DFT results

Q: What does HSE06 give for an O dangling bond (backed by one Si) with added F near the interface of SiO2 on Si(001) (4.0 Å into the amorphous SiO2 from interface 1) (remark: one site in one model; shallow levels aren't counted; a lower structure may be missing; the passivant doesn't stay bonded at the defect; the defect moves or rebonds away from this site)?
A: The stable charge with the Fermi level at the VBM of Si is -1 e and the stable charge with the Fermi level at the CBM of Si is -2 e.